We ran HSE06 on r2SCAN geometries on an O atom (bonded to 1 In and 3 Zn; 3.88 Å from the defect) at an O vacancy holding one H (charge -1; as H on metal; the missing O was bonded to 1 Ga and 3 Zn; nearest metals Zn at 2.0 Å, Ga at 2.2 Å, Zn at 2.5 Å, Zn at 2.5 Å and Zn at 2.7 Å) in amorphous InGaZnO4 of low density (5.53 g/cm³) (remark: such values missed their lab check; a learned potential made the glass; it may ionize in a larger cell; metals trap two of the electrons, and in HSE06 such forms are almost never as stable as charge +1) and found that its ¹⁷O quadrupole coupling C_Q (eQV_zz/h) is -2.91 MHz.